First-principles data

At the finite-field PBEsol level, those unreacted Ge-H bonds that were held in place (4 per cell) around the step Ge-H* + MoO2Cl2 → Ge-MoO2Cl* + HCl on Ge(111), with one H on each top Ge atom (1.2 nm² cell) (remark: not checked against measurements; each bond is taken as a local mode) shows a summed IR stretch intensity (before the step, E ⊥ surface) of 95 km/mol.
According to finite-field PBEsol, those unreacted O-H bonds that were held in place (6 per cell) around the step O-Hf(C5H5)(NMe2)(OH)* + H2O → O-Hf(C5H5)(OH)2* + HNMe2 (earlier: HfCp(NMe2)3 binds at O-H and loses NMe2 as HNMe2, then H2O replaces the grafted group's NMe2 with OH, releasing HNMe2) on hydroxylated (101) face of α-cristobalite SiO$_2$ with 4.9 OH nm⁻² present as single silanols (cell covering 1.6 square nanometres) (remark: not checked against measurements; the product may have lower forms; each bond is taken as a local mode) has an integrated molar absorption coefficient summed over their IR stretching bands (after the step, field normal to the surface) of 226 km/mol.
At the finite-field PBEsol level, those unreacted Ge-H bonds that were held in place (2 per cell) around the step Si-H* + Hf(NEtMe)4 → Si-Hf(NEtMe)3* + HNEtMe on H-terminated Si$_{0.5}$Ge$_{0.5}$(100)-(2×1) (one H per dimer atom) (cell covering 1.2 square nanometres) (remark: not checked against measurements; one random arrangement of the alloy; the product may have lower forms; each bond is taken as a local mode) shows an integrated molar absorption coefficient summed over their IR stretching bands (after the step, field normal to the surface) of 32 km/mol.
At the finite-field PBEsol level, those unreacted N-H bonds that were held in place (21 per cell) around the step N-Hf(NH2)(NMe2)2* + NH3 → N-Hf(NH2)2(NMe2)* + HNMe2 (earlier: Hf(NMe2)4 binds at N-H and loses NMe2 as HNMe2, then NH3 replaces the grafted group's NMe2 with NH2, releasing HNMe2) on β-Si$_3$N$_4$(0001) (NH$_2$: 6.0 nm⁻², NH: 6.0 nm⁻²) (cell covering 1.5 square nanometres) (remark: not checked against measurements; another conformer than in r2SCAN+rVV10; the product may have lower forms; each bond is taken as a local mode) shows an integrated molar absorption coefficient summed over their IR stretching bands (after the step, field normal to the surface) of 165 km/mol.